Calculated properties

the surface reaction TiF₄(ads) + H(ads) → TiF₃(ads) + HF(ads) on Si-terminated C49 TiSi₂(021) (a < c < b setting) was studied in harmonic transition-state theory on RPBE//rev-vdW-DF2 (remark: only an estimate, as no saddle converged), where its log₁₀(k1/s⁻¹), forward step, per site with θ = 1 for each adsorbed reactant, T = 200 °C equals -7.4, its log₁₀(k1/s⁻¹), forward step, per site with θ = 1 for each adsorbed reactant, T = 300 °C equals -3.8 and its log₁₀(k1/s⁻¹), forward step, per site with θ = 1 for each adsorbed reactant, T = 400 °C equals -1.3.
Within harmonic transition-state theory on optB88-vdW//rev-vdW-DF2, the reaction CHC(O)CHCC(C)CC* → CCC(C)CCHC(C)O* + H* on Ru(10-11) (remark: the same calculation in rev-vdW-DF2 missed its lab check on barriers) is found to have a log10 of the rate constant of the forward reaction in s⁻¹ at 200 °C of 8.1, a log10 of the rate constant of the forward reaction in s⁻¹ at 300 °C of 9.2, a log10 of the rate constant of the forward reaction in s⁻¹ at 400 °C of 10.0 and a log10 of the reverse rate constant in s⁻¹ at 300 °C, per site at unit coverages of 6.1.